First-principles data

3C-silicon carbide, Ta_C, q = +1, Ta displaced from the lattice site after relaxation by HSE06 (partly with r2SCAN force constants) + T-matrix (remark: not checked against measurements; the defect's scattering is probably a little low; a weak resonance can come from the cell's size; from a small supercell, whose images affect the defect strongly) -> resonant phonon-scattering frequency 3.6 THz